Calculated properties

- InP (indium phosphide), In on the P site, charge -1, spin 1/2, about Cs symmetry, nucleus: In with 3 P at 2.54 to 2.56 Å and 1 In at 2.79 Å, 2.79 Å from the atom with the most spin: PBEsol on HSE06 geometries (remark: the isotropic part lacks core polarization) isotropic ¹¹⁵In hyperfine coupling a 826 MHz, axial ¹¹⁵In hyperfine coupling b (A∥ = a + 2b) 87.9 MHz
- cubic indium oxide, Sn–C complex (Sn(In)–C(O)), charge 0, spin 1/2, on the In site with 6 O at a mean 2.18 Å, about C1 symmetry, nucleus: In with 5 O at 2.12 to 2.29 Å and 1 C at 2.40 Å, 2.4 Å from the atom with the most spin: HSE06 hybrid DFT (remark: the isotropic part lacks core polarization) isotropic ¹¹⁵In hyperfine coupling a 437 MHz, axial ¹¹⁵In hyperfine coupling b (A∥ = a + 2b) 44.2 MHz